| formula | space group | functional | remark | result |
|---|---|---|---|---|
| Cs3Mo2O8H | C2/m, no. 12 | r2SCAN meta-GGA | - | O–H nearest-neighbor distance 1.21 Å; Mo–O nearest-neighbor distance 1.75 Å; Cs–O nearest-neighbor distance 3.06 Å |
| Ca2Pd3PtGe4 | P-4m2, no. 115 | r2SCAN meta-GGA | - | L* (CIELAB colour) 85; a* coordinate in CIELAB color space -2; b* coordinate in CIELAB colour space 17; CIELAB chroma 18 |
| Fr3PaTe8 | I-42m, no. 121 | r2SCAN+rVV10 | - | formation enthalpy -0.84 eV atom⁻¹ |
| Y2Ir3ZnSi4 | P-4m2, no. 115 | r2SCAN meta-GGA | - | number of 4d electrons per yttrium atom in filled states 2.2; occupied Y 4d band center relative to the Fermi level -2.84 eV; number of 5d electrons per iridium atom in filled states 8.2; occupied Ir 5d band center relative to the Fermi level -3.38 eV; number of 3d electrons per zinc atom in filled states 9.9; occupied Zn 3d band center relative to the Fermi level -7.88 eV |
| Sc3IrAl3Ge2 | P-62m, no. 189 | r2SCAN meta-GGA | - | dip position in the reflection spectrum 500 nm; R at the reflectance dip 46 % |
| Mg2Ag9Al4 | P-3m1, no. 164 | r2SCAN meta-GGA | - | density of states at the Fermi level 0.24 per eV per atom |
| Sc6In2CN | Fm-3m, no. 225 | r2SCAN meta-GGA | - | Sc–N nearest-neighbor distance 2.24 Å; Sc–C nearest-neighbor distance 2.26 Å; Sc–In nearest-neighbor distance 3.18 Å |
| Ca3Pt3Ge | C2/m, no. 12 | r2SCAN meta-GGA | - | resistivity × MFP, worst axis 44.8 ×10⁻¹⁶ Ω m² |
| NaLi4TaO5 | C2/m, no. 12 | r2SCAN meta-GGA | - | ΔE(VB1–VB2) 0.01 eV |
| CaRuO3 | Cmcm | r2SCAN meta-GGA | - | number of 4d electrons per ruthenium atom in filled states 5.9; centre of gravity of the occupied Ru 4d states with respect to the top of the valence band -3.58 eV; number of 2p electrons per oxygen atom in filled states 5.0; centre of gravity of the occupied O 2p states with respect to the top of the valence band -4.06 eV |
| Ca5Co3Si4O16 | P-1, no. 2 | r2SCAN+U | - | number of 3d electrons per cobalt atom in filled states 7.2; centre of gravity of the occupied Co 3d states with respect to the top of the valence band -2.51 eV; number of 3p electrons per silicon atom in filled states 0.9; centre of gravity of the occupied Si 3p states with respect to the top of the valence band -4.55 eV; number of 2p electrons per oxygen atom in filled states 5.2; centre of gravity of the occupied O 2p states with respect to the top of the valence band -3.00 eV |
| Ta2Ni2Ru | P4/mbm | r2SCAN meta-GGA | - | real dielectric function ε1(633 nm) 13; absorptive part ε2 of the complex permittivity for 633 nm light 24 |
| NbNi2Pd | Pmmn, no. 59 | r2SCAN meta-GGA | - | shear modulus 69.2 GPa; modulus of elasticity in tension 188 GPa; Poisson's ratio 0.36; mass density 9.98 g cm⁻³; incompressibility K 223 GPa; universal anisotropy factor AU 0.94 |
| C12H12ClCuN4O4S4 | P-1, no. 2 | r2SCAN+rVV10 shifted to the HSE06 gap | - | index of refraction at 34° to the a-axis for a wavelength of 589 nm 1.90; n(589 nm) at 33° from the b axis 1.92; n(589 nm, E ⊥ ab) 2.20 |
| Cs2KCeBr6 | Fm-3m, no. 225 | r2SCAN+U | - | average Cs Bader charge 0.90 e; average K Bader charge 0.83 e; average Ce Bader charge 1.98 e; average Br Bader charge -0.77 e |
| Ag3PdBr6Cl2 | C2/m | r2SCAN+rVV10 | - | mean imaginary dielectric constant ε₂ due to interband transitions at wavelengths of 800 to 2500 nm 11 |
| BiCdS2Br | C2/m, no. 12 | r2SCAN meta-GGA | - | number of 6s electrons per bismuth atom in filled states 1.9; centre of gravity of the occupied Bi 6s states with respect to the top of the valence band -9.86 eV; number of 6p electrons per bismuth atom in filled states 2.2; number of 4d electrons per cadmium atom in filled states 10; centre of gravity of the occupied Cd 4d states with respect to the top of the valence band -7.61 eV; number of 3p electrons per sulfur atom in filled states 4.8 |
| TaAl28 | I-43m | r2SCAN meta-GGA | metallic, and in good metals electrons carry most of the heat | Pugh's ratio B/G 4.69; speed of longitudinal sound waves 5.96 km s⁻¹; vt 2.43 km s⁻¹; average acoustic velocity 2.75 km s⁻¹; Debye temperature 324 K; κL,min 0.94 W/m-K |
| Zr2BiS | R3m, no. 160 | r2SCAN meta-GGA | - | number of 3p electrons per sulfur atom in filled states 4.4; occupied S 3p band center relative to the Fermi level -6.46 eV |
| LaHg2 | P6/mmm, no. 191 | r2SCAN meta-GGA | - | μ_0M_s 0.034 T; spin polarisation at the Fermi level 24 % |
| CoPa2MoO8 | I-4, no. 82 | r2SCAN+U | - | μ_0M_s 0.081 T |
| TlPd2S3 | P-3m1, no. 164 | r2SCAN meta-GGA | - | mean atomic volume 21.7 A^3/atom |
| Ta2MoAu | P4/mmm, no. 123 | r2SCAN meta-GGA | - | average Ta Bader charge 0.93 e; average Mo Bader charge -0.47 e; average Au Bader charge -1.39 e |
| RbCeHg2I8 | P-1, no. 2 | r2SCAN+U | - | magnetic moment at the Ce site 1.03 μB |